Computed values

[DFT-LDA] GaBP2 (P-4m2) (remark: doubtful: the gap is so narrow that the bands may be inverted): hole effective mass (harmonic mean over directions) = 0.255 m0
[rSCAN] wurtzite CdSe (#186), at p = 1 GPa: hole effective mass (harmonic mean over directions) = 0.265 m0; vs measured: CdSe (P63mc) at ambient pressure: hole mass = 0.6 m_e